First-principles data

Crystal  Symmetry  System  Method  Remark  Result
Si2CGe  Cm  +2.4% biaxial strain in the (010) plane  PBEsol  -  density of states N(E) averaged over approximately E_F ± 0.4 eV 0.233 states/eV per atom
Ge4S3SeTe4  P3m1  -  rev-vdW-DF2  -  density of states N(E) averaged over approximately E_F ± 0.4 eV 0.619 states/eV per atom
Ir2RuPtSi8  Pmm2  -  PBE  -  density of states N(E) averaged over approximately E_F ± 0.4 eV 0.381 states/eV per atom
Sr3Nb2S7  C2/m  at 1.5 GPa  r2SCAN  -  density of states N(E) averaged over approximately E_F ± 0.4 eV 0.261 states/eV per atom
Pd4Ni3  R-3m  no spin  r2SCAN  doubtful  density of states N(E) averaged over approximately E_F ± 0.4 eV 1.760 states/eV per atom
Ta5MoN6  Pmm2  -  revTPSS  -  density of states N(E) averaged over approximately E_F ± 0.4 eV 0.192 states/eV per atom
D023 MnPd3  I4/mmm  no spin  PBE  -  density of states N(E) averaged over approximately E_F ± 0.4 eV 2.039 states/eV per atom; energy difference ΔE with respect to the ferromagnetically initialised state 1644 meV per Mn atom
SbB5N6  Amm2  -  revPBE  -  density of states N(E) averaged over approximately E_F ± 0.4 eV 0.193 states/eV per atom